Simulation summary

crystal & symmetry & functional & heat of formation [eV per atom] & lab value \\
\hline
tetragonal IrOF₄ & I4/m & r2SCAN+rVV10 & -1.4 & - \\
hexagonal Si & P6₁22 & DFT-r2SCAN & 0.1 & - \\
tetragonal Hf₂NiIr₅ & P4/mmm & DFT-r2SCAN & -0.8 & - \\
tetragonal LaPt₂Sn₂ & P4/nmm & DFT-PBE & -0.9 & - \\
orthorhombic NiTiO₃ & Imm2 & r2SCAN+U & -2.4 & NiTiO3 (R-3): formation enthalpy -1202.4 kJ/mol (298 K) \\
orthorhombic NaAlVO₄ & Cmc2₁ & DFT-r2SCAN & -2.7 & - \\
tetragonal LiCuSe & P4₂/mmc & DFT-HSE06 & -0.8 & - \\
EuSiO2(OH)2 & C2 & DFT-r2SCAN & -2.3 & - \\
orthorhombic EuIrAl₂ & Cmcm & DFT-r2SCAN & -0.8 & - \\
orthorhombic CsNdZnTe₃ & Cmcm & DFT-PBE & -1.1 & - \\
tetragonal Cu₂HgAlS₄ & I4̄2m & DFT-r2SCAN & -0.6 & - \\
orthorhombic La₂Pd₃Ge₅ & Ibam & DFT-r2SCAN & -0.8 & - \\